Calculated properties

- Mo3Ni in Pm-3n, on the lattice of Ta3Ni: hybrid DFT (HSE06) (remark: doubtful: the cells may be in different spin or electronic states, so their differences needn't come from the stated change) density of states within about 0.2 eV of the Fermi energy 0.878 states/eV per atom
- W6AlGe in Pm-3: r²SCAN+rVV10 density of states within about 0.2 eV of the Fermi energy 0.413 states/eV per atom
- Ni2RhAl in P4/mmm, at the lattice parameters of Pt2RhAl: DFT (r2SCAN) density of states within about 0.2 eV of the Fermi energy 0.851 states/eV per atom, Fermi velocity averaged over the Fermi surface 3.008 10⁵ m/s, spin polarization around the Fermi energy -50.49 %, largest single-site spin moment (m_max) 0.684 Bohr magnetons
- YTaN2 in P6_3/mmc, at the lattice parameters of ScTaN2: DFT-PBEsol density of states within about 0.2 eV of the Fermi energy 0.036 states/eV per atom
- AgCuAl2 in I-4m2: HSEsol density of states within about 0.2 eV of the Fermi energy 0.303 states/eV per atom, Fermi velocity averaged over the Fermi surface 10.12 10⁵ m/s
- SrPd2Al in P6_3/mmc: hybrid DFT (HSE06) density of states within about 0.2 eV of the Fermi energy 0.358 states/eV per atom
- V2NiCu in P4/mmm: r²SCAN+SOC density of states within about 0.2 eV of the Fermi energy 0.900 states/eV per atom, Fermi velocity averaged over the Fermi surface 3.467 10⁵ m/s
- Al2Rh in C2/m: AM05 density of states within about 0.2 eV of the Fermi energy 0.445 states/eV per atom
- NbTi2CN2 in Amm2: HISS+SOC density of states within about 0.2 eV of the Fermi energy 0.301 states/eV per atom
- Sr2MgAlIn2 in Cm, +0.75% uniaxial strain parallel to [010]: PBEsol+D3(BJ) density of states within about 0.2 eV of the Fermi energy 0.436 states/eV per atom
- Sn6SiC in P3m1, +1.5% biaxial strain in the (0001) plane, other dimensions held: DFT (r2SCAN) density of states within about 0.2 eV of the Fermi energy 0.227 states/eV per atom, E(ε) − E(0) 4.518 meV/atom, mean in-plane normal stress in the tension-positive convention 1.688 GPa
- MgTi2C in R3m: WC density of states within about 0.2 eV of the Fermi energy 0.708 states/eV per atom, Fermi velocity averaged over the Fermi surface 2.672 10⁵ m/s
- SrMn2Bi2 in P-3m1, on the lattice of CaMn2Bi2: DFT-PBEsol density of states within about 0.2 eV of the Fermi energy 1.305 states/eV per atom, spin polarization around the Fermi energy -53.28 %, largest single-site spin moment (m_max) 3.745 Bohr magnetons
- NbVPd2 in P4/mmm: AM05 density of states within about 0.2 eV of the Fermi energy 0.861 states/eV per atom
- NbW in Cmme: DFT (r2SCAN) density of states within about 0.2 eV of the Fermi energy 0.653 states/eV per atom, Fermi velocity averaged over the Fermi surface 5.963 10⁵ m/s, isotropic shear modulus μ (Hill approximation) 83.93 GPa, Hill-averaged Young's modulus 225.4 GPa, Poisson's ratio from the Hill-averaged bulk and shear moduli 0.343, longitudinal sound speed in the polycrystalline material 5.067 km s⁻¹
- AuAl3P4 in P3m1: WC density of states within about 0.2 eV of the Fermi energy 0.299 states/eV per atom
- IrB2 in Pmmn: WC density of states within about 0.2 eV of the Fermi energy 0.269 states/eV per atom
- HfSi in Cmcm: WC density of states within about 0.2 eV of the Fermi energy 0.260 states/eV per atom
- Al5P3BiSb in R3m, under +5.4% shear between [1-100] and [0001]: DFT-PBEsol density of states within about 0.2 eV of the Fermi energy 0.096 states/eV per atom, E(ε) − E(0) 5.627 meV/atom, shear stress σs 1.317 GPa
- ZrMo4 in R-3m: WC density of states within about 0.2 eV of the Fermi energy 0.571 states/eV per atom
- ScNi4Zn in F-43m: DFT (r2SCAN) density of states within about 0.2 eV of the Fermi energy 0.595 states/eV per atom, isotropically averaged Drude plasma energy 4.041 eV, bulk resistivity × MFP, directional mean 11.68 10⁻¹⁶ Ω m²
- PrAuPb in P6_3mc: hybrid DFT (HSE06) density of states within about 0.2 eV of the Fermi energy 0.106 states/eV per atom, spin polarization around the Fermi energy 67.28 %, largest single-site spin moment (m_max) 2.020 Bohr magnetons
- BaSrCaFeO5 in Imm2, 2 GPa: DFT-PBEsol density of states within about 0.2 eV of the Fermi energy 0.403 states/eV per atom, spin polarization around the Fermi energy -88.56 %, largest single-site spin moment (m_max) 2.234 Bohr magnetons
- La2TlTe in Cmcm: BEEF-vdW density of states within about 0.2 eV of the Fermi energy 0.835 states/eV per atom
- TaW2Ti in Pm: DFT-PBEsol density of states within about 0.2 eV of the Fermi energy 1.041 states/eV per atom, Fermi velocity averaged over the Fermi surface 4.053 10⁵ m/s, isotropic shear modulus μ (Hill approximation) 82.11 GPa, Hill-averaged Young's modulus 220.5 GPa, isotropically averaged Drude plasma energy 6.304 eV, bulk resistivity × MFP, directional mean 6.573 10⁻¹⁶ Ω m²
- NiCuSb2 in P-3m1, -2% biaxial strain in the (11-20) plane: optB88-vdW density of states within about 0.2 eV of the Fermi energy 0.374 states/eV per atom, Fermi velocity averaged over the Fermi surface 7.412 10⁵ m/s
- Rh2Cu3 in I4/mmm, 8 GPa: optB88-vdW density of states within about 0.2 eV of the Fermi energy 1.312 states/eV per atom, spin polarization around the Fermi energy -8.66 %, largest single-site spin moment (m_max) 0.213 Bohr magnetons
- LaAgInGa2 in Imm2: DFT (r2SCAN) density of states within about 0.2 eV of the Fermi energy 0.240 states/eV per atom, isotropically averaged Drude plasma energy 3.652 eV, bulk resistivity × MFP, directional mean 29.03 10⁻¹⁶ Ω m²
- Sc2Se in P4/nmm, at the lattice parameters of Sc2S: DFT (LDA) density of states within about 0.2 eV of the Fermi energy 0.917 states/eV per atom
- VFe2Ni in P4/mmm, 2.5 GPa: AM05 (remark: doubtful) density of states within about 0.2 eV of the Fermi energy 0.893 states/eV per atom, Fermi velocity averaged over the Fermi surface 2.837 10⁵ m/s, spin polarization around the Fermi energy -19.76 %, largest single-site spin moment (m_max) 1.551 Bohr magnetons
- W3IrPt2 in P4/mmm, at the lattice parameters of Nb3IrPt2: WC density of states within about 0.2 eV of the Fermi energy 0.761 states/eV per atom
- MoNbV4 in F-43m: DFT-PBEsol (remark: doubtful: the average over energy may be far from the value at the Fermi level itself, and can even change the other way) density of states within about 0.2 eV of the Fermi energy 0.603 states/eV per atom